Simulation summary

compound & symmetry & method & result \\
\hline
GaSH & P-6m2 & HSE06 & atomic volume 12 A^3/atom \\
ordered Mg$_{0.75}$Hg$_{0.25}$S & Cmmm & r2SCAN & unit-cell edge length a 7.503 Å; lattice constant b 10.59 Å; c-axis lattice parameter 3.749 Å; density 4.479 g/cc; average nearest-neighbor distance 2.616 Å \\